Calculated properties

Cs2TiCl2Br4 (I4/mmm)
functional: r²SCAN
crystal density: 3.850 g/cc
avg. NN distance r_NN: 2.746 Å
a-axis length: 7.530 Å
cell length c: 10.71 Å
average distance from the Ti site to its 6 nearest neighbors: 2.468 Å

Ti3Fe4 (I4/mmm)
functional: GGA-PBEsol
remark: doubtful
crystal density: 6.829 g/cc
avg. NN distance r_NN: 2.499 Å
a-axis length: 2.932 Å
cell length c: 20.77 Å
average distance from the Ti site to its 8 nearest neighbors: 2.616 Å